La₂CuScO₆ (P2₁/c) by r²SCAN => largest atomic moment 1.03 μB, magnetisation 0.00 T, lead of parallel spins over the best other order -18 meV per magnetic atom
FeSe (iron(II) selenide) (Pnma) by r²SCAN => largest atomic moment 3.22 μB, magnetisation 0.00 T, size of the spin polarisation at Fermi level 0.0 %, lead of parallel spins over the best other order -200 meV per magnetic atom
Fe2O3 (C2/m) by r2SCAN+U => largest atomic moment 3.91 μB, magnetisation 0.00 T, lead of parallel spins over the best other order -254.7 meV per magnetic atom; vs experiment: Fe2O3 (α, corundum, R-3c): ordered moment = 5 μB (for Fe); Fe2O3 (γ): saturation magnetisation = 0.503 T
Fe₅O₃Br₉ (Cm) by r2SCAN+U+rVV10 => largest atomic moment 3.50 μB, magnetisation 0.00 T, lead of parallel spins over the best other order -254 meV per magnetic atom
Co9H (Immm) by r²SCAN => largest atomic moment 1.98 μB, magnetisation 1.92 T, size of the spin polarisation at Fermi level 66 %, lead of parallel spins over the best other order 180 meV per magnetic atom
Na₆Fe₄O₉ (P1̄) by r²SCAN => largest atomic moment 3.51 μB, magnetisation 0.00 T, lead of parallel spins over the best other order -302 meV per magnetic atom
GdMgOsB₆ (P2/m) by r²SCAN => largest atomic moment 6.93 μB, magnetisation 0.88 T, size of the spin polarisation at Fermi level 16 %, lead of parallel spins over the best other order 2 meV per magnetic atom
VNi₂ (Fd3̄m) by r²SCAN => largest atomic moment 1.25 μB, magnetisation 0.62 T, size of the spin polarisation at Fermi level 19 %, lead of parallel spins over the best other order 16 meV per magnetic atom
KBaMn₂O₅ (Immm) by r²SCAN => largest atomic moment 2.75 μB, magnetisation 0.00 T, lead of parallel spins over the best other order -90 meV per magnetic atom
RbMnO2 (P21/c) by r2SCAN+U+rVV10 (remark: the magnetic order is undecided) => largest atomic moment 3.43 μB, magnetisation 0.86 T, lead of parallel spins over the best other order 0.0 meV per magnetic atom
Tl₆Ni₅O₂(PO₄)₄ (P1̄) by r2SCAN+U (remark: the magnetic order is undecided) => largest atomic moment 1.72 μB, magnetisation 0.05 T, lead of parallel spins over the best other order -3 meV per magnetic atom
FeAuSeI (I2₁2₁2₁) by GGA-PBE => largest atomic moment 3.03 μB, magnetisation 0.00 T, size of the spin polarisation at Fermi level 0.0 %, lead of parallel spins over the best other order -95 meV per magnetic atom
CoCrO(AsO₄) (C2/c) by r²SCAN => largest atomic moment 2.56 μB, magnetisation 0.00 T, lead of parallel spins over the best other order -22 meV per magnetic atom
L21 Ru₂CrSi by GGA-PBE => largest atomic moment 2.05 μB, magnetisation 0.00 T, lead of parallel spins over the best other order -66 meV per magnetic atom
EuAl₃B (Pm3̄m) by r²SCAN => largest atomic moment 6.83 μB, magnetisation 0.00 T, size of the spin polarisation at Fermi level 0.0 %, lead of parallel spins over the best other order -83 meV per magnetic atom
NpRh2Ge2 (I4/mmm) by GGA-PBE => largest atomic moment 3.75 μB, magnetisation 0.56 T, size of the spin polarisation at Fermi level 60 %, lead of parallel spins over the best other order 26 meV per magnetic atom